{"compound": "Ti2Ag", "space_group": "I4/mmm", "system": "+3% uniaxial strain along [110], other dimensions held", "method": "PET-OMat-S (machine-learned potential)", "strain-induced change in total energy [meV/atom]": 6.330, "uniaxial stress (+ tensile, − compressive) [GPa]": 3.353}
{"compound": "ordered Sn0.25Si0.25Ge0.5", "space_group": "Pm", "system": "(100) plane strained biaxially by +1.5%", "method": "SevenNet-0 (machine-learned potential)", "strain-induced change in total energy [meV/atom]": 2.191, "average in-plane normal stress (+ tensile, − compressive) [GPa]": 0.918}
{"compound": "Au2Pb", "space_group": "Fd-3m", "system": "(110) plane strained biaxially by +1.2%", "method": "r²SCAN", "strain-induced change in total energy [meV/atom]": 2.086, "average in-plane normal stress (+ tensile, − compressive) [GPa]": 1.298}
{"compound": "W2MoO9", "space_group": "Cmmm", "system": "(001) plane strained biaxially by -0.8%", "method": "GGA-PBEsol", "strain-induced change in total energy [meV/atom]": 3.115, "average in-plane normal stress (+ tensile, − compressive) [GPa]": -3.800}
{"compound": "ordered Ga0.5Al0.5N", "space_group": "P3m1", "system": "(0001) plane strained biaxially by +1%", "method": "GGA-PBE", "remark": "doubtful: it includes the strain energy of another functional's geometry", "strain-induced change in total energy [meV/atom]": -1.420}
{"compound": "Sn2GeSiO8", "space_group": "P2/m", "system": "(001) plane strained biaxially by -3%", "method": "r²SCAN+D3(BJ)", "strain-induced change in total energy [meV/atom]": 20.54, "average in-plane normal stress (+ tensile, − compressive) [GPa]": -10.76}
{"compound": "ScCuTe2", "space_group": "P3m1", "system": "uniaxial strain ε = +2% along [11-20]", "method": "PET-OMat-S+D3(BJ) (machine-learned potential)", "strain-induced change in total energy [meV/atom]": 1.825, "uniaxial stress (+ tensile, − compressive) [GPa]": 1.190}
{"compound": "ordered Mg0.5Zn0.5O", "space_group": "P4/mmm", "system": "uniaxial strain ε = +3% along [110]", "method": "GGA-PBEsol", "strain-induced change in total energy [meV/atom]": 4.575, "uniaxial stress (+ tensile, − compressive) [GPa]": 5.045}